First-principles data

r2SCAN+rVV10 gives Ba19Se21 (space group P-1) an energy of formation of -2.23 eV/atom.
r2SCAN+rVV10 predicts that Rb4Na2Li2SrCa7I24 (space group P1) has an energy of formation of -1.73 eV/atom.
DFT-r2SCAN predicts that Ca4Zr3W4C8 (space group C2/m) has an energy of formation of -0.22 eV/atom.
r2SCAN+rVV10 gives ZnIn2S4 (space group I-4) an energy of formation of -0.81 eV/atom.
DFT-r2SCAN predicts that Ge3Ir2S3 (space group R-3) has an energy of formation of -0.49 eV/atom.
DFT-r2SCAN predicts that CsMo2O6 (space group Cmmm) has an energy of formation of -2.17 eV/atom.
DFT-r2SCAN gives Pa5N7Te3 (space group P4/nmm) an energy of formation of -1.77 eV/atom.
DFT-r2SCAN gives Ba6Ti4Nb4O19 (space group Cm) an energy of formation of -3.13 eV/atom.
r2SCAN+rVV10 gives LiGdSe2 (space group R-3m) an energy of formation of -1.92 eV/atom.
DFT-r2SCAN predicts that Ti4SiB6 (space group P-6m2) has an energy of formation of -1.01 eV/atom.
DFT-r2SCAN predicts that TaSbO5 (space group Cc) has an energy of formation of -2.27 eV/atom.
DFT-r2SCAN gives SrIrO3 (space group Pnma) an energy of formation of -1.79 eV/atom.